DFT results

Compound, Symmetry, System, Functional, Shear modulus [GPa], Young's modulus [GPa], measured
K2Cd4MnO4(ClO4)(OH)8, "P1, No. 1", -, r2SCAN, 12, 32, -
AuIn2Bi, "P-3m1, No. 164", -, r2SCAN+rVV10, 15, 43, -
In3GaAl4As8, "P-42m, No. 111", -, r2SCAN, 38, 96, -
MnFe3O2(PO4)2, "P-1, No. 2", -, r2SCAN+U, 62, 159, -
LiMnRhO4, "P4122, No. 91", -, r2SCAN+U, 64, 166, -
CeCoB4, "Cmmm, No. 65", -, r2SCAN, 159.9, 378, -
V3Ni2Si, "Fd-3m, No. 227", no spin, r2SCAN, 49.9, 138, -
SrReO3, "Pnma, No. 62", -, r2SCAN, 75, 200, -
NaFeCr2O8, "C2/m, No. 12", -, r2SCAN+U, 29, 70, -
Al4Mo6O15, R-3c, -, r2SCAN+U, 99, 259, -
SrGe4, R-3m, -, r2SCAN, 42, 100, -
Ti3WN4, "Pm-3m, No. 221", -, r2SCAN, 172, 438, -
Tm5ZrMnCo9Si2, "R3m, No. 160", -, r2SCAN, 54, 142, -
LiVWO6, "P-1, No. 2", -, r2SCAN+rVV10, 45, 114, -
δ-dinickel silicide, -, -, r2SCAN, 72, 195, Young's modulus = 160.88 GPa
MgZn2-type CeOs2, -, -, r2SCAN, 27, 77, -